First-principles data

1. orthorhombic Rh4Pb5 [Fmmm, No. 69], crystal structure from r²SCAN, cell edges a, b, c in order of increasing length: r2SCAN with spin–orbit coupling + Boltzmann transport with a constant mean free path (remark: the same calculation in r2SCAN missed its lab check) apparent carrier density from the size of the mean Hall coefficient at 295 K 1.29 ×10²² cm⁻³, Hall mobility at 295 K per nm of mean free path 1.56 cm²/(V s)